Calculated properties

formula; case; theory; spontaneous polarization (half the charge switched along c) [μC/cm²]
wurtzite BeO with Mg on 25% of the cation sites; stress-free, one quasi-random Be36Mg12O48 cell, uniform polarization reversal through the layered hexagonal structure; r²SCAN; 105.1